Simulation summary

| compound | symmetry | method | calculated bandgap energy [eV] | measured |
|---|---|---|---|---|
| rock-salt BaS | Fm-3m | PBEsol+D3 | 2.18 | band gap 3.81 eV (NaCl type, single crystal, 2 K, indirect, X conduction band to Gamma valence band) |
| Nb₅TaN₆ | P6̄2m | LDA | 0.00 | - |